RuAl in Pm-3m, free-standing 1.47 nm diameter [100] nanowire, 38 atoms per repeat, as Al19Ru19, 300 K, current along the wire | RPBE on rescaled r2SCAN geometries (remark: not checked against measurements; functionals differ widely on its moments; the k-mesh may miscount a channel; another spin state competes) | ballistic conductance for a Fermi level shift of -0.2 eV 24.6 G₀ | ballistic conductance for a Fermi level shift of -0.1 eV 23.8 G₀ | ballistic conductance for a Fermi level shift of +0.1 eV 22.4 G₀ | ballistic conductance for a Fermi level shift of +0.2 eV 21.2 G₀
monoclinic (P21/c) Hf0.5Zr0.5O2 with La on 12.5% of the cation sites and compensating vacancies on 3.12% of the O sites, stress-free, one quasi-random Hf14Zr14La4O62 cell | HSE06 hybrid DFT (remark: not checked against measurements) | direction-averaged optical permittivity 4.31
Ti_In with added H near the a-HfO2/a-In3GaZn2O8 interface, 3.1 Å into the amorphous In3GaZn2O8 from interface 1 | HSE06 hybrid DFT (remark: one site in one model; shallow levels aren't counted) | charge state stable throughout the band gap of amorphous In3GaZn2O8 2 e
the gas-phase ion-pair formation e⁻ + MoO2Cl(NEt2) → MoO2(NEt2)⁺ + Cl⁻ + e⁻ | r2SCAN-D4//ωB97X-D3(BJ) (remark: not checked against measurements) | 0 K thermochemical limit for the reaction 8.58 eV